Computed values

HfZrO4 (Pc), interstitial O, net spin 0 μB at charge +2 and 1 μB at charge +1, in a metastable form at charge +1 by HISS (remark: a lower electronic state was found; one charge is never the lowest (negative U); the host also self-traps holes; such values missed their lab check) => vertical optical ionization energy, hole to the valence band, initial charge state +2 6.19 eV
α-quartz SiO2 (P3_221), C(O)–Li(i) complex, charge 0, spin 1/2, about C1 symmetry, nucleus: Si with 3 O at 1.61 to 1.63 Å and 1 C at 1.83 Å, 1.83 Å from the atom with the most spin by HSE06 (remark: the isotropic part lacks core polarization) => weakest principal silicon-29 hyperfine coupling 40.4 MHz, intermediate-magnitude principal value of the ²⁹Si hyperfine tensor 44.3 MHz, ²⁹Si HF tensor principal value Aii (largest in magnitude) 45.6 MHz